First-principles data

## reaction Cu(Me-amd)* → Cu(CH3NC(CH3)NCH2)* + H* on Cu(111), Me-amd: N,N'-dimethylacetamidinate
rev-vdW-DF2 results
remark: this method puts whole depositions too far uphill
ΔEr (each adsorbed species calculated separately): 0.60 eV